Q: What does r2SCAN meta-GGA give for hafnium cobalt nickel silicide (HfCo₂NiSi₅) (P3m1)?
A: The lattice constant a is 3.845 Å, the lattice constant c is 9.695 Å, the density is 6.628 g/cm³, the mean distance to the nearest neighbour is 2.310 Å, the shortest distance from Si to its first shell of neighbours is 2.234 Å and the longest distance from Si to its first shell of neighbours is 2.857 Å.

Task: estimate the DFT (PBEsol) result for the Ru-Al compound Ru₇Al₃ (C2/m).
Answer: computed band gap 0.00 eV

Task: estimate the HSE06+D3 result for ordered In₀.₅Ga₀.₅S₀.₅Se₀.₅ (R3m).
Answer: computed smallest direct gap 1.582 eV

Q: What does r2SCAN meta-GGA give for ilmenite-type ZnGeO3 (R-3)?
A: The median energy of the optical transitions is 10.66 eV.

Task: estimate the SevenNet-0 (machine-learned potential) result for the Li-Au compound LiAu₂ (Fd3̄m).
Answer: formation energy -0.34 eV/atom

Task: estimate the vdW-DF-cx result for ordered HfSe₁.₇₅Te₀.₂₅ (P3m1) (under biaxial strain of -4.5% in the (0001) plane, other dimensions fixed).
Answer: density of states within about 0.4 eV of the Fermi level 0.202 states/eV per atom

Task: estimate the r2SCAN meta-GGA result for Y2Cu2In (P4/mbm) (+1.6% uniaxial strain along [110]).
Answer: lattice constant a 7.511 Å, lattice constant c 3.763 Å, density 6.568 g/cm³, mean distance to the nearest neighbour 2.765 Å, shortest distance from Y to its first shell of neighbours 2.887 Å and longest distance from Y to its first shell of neighbours 2.924 Å

Task: estimate the DFT (PBEsol) result for the Fe-Co-Ni compound Fe₅CoNi (R3m) (biaxial ε_∥ = +1.5%, (101̄0) plane) (remark: doubtful).
Answer: strain normal to the (10-10) plane -0.569 %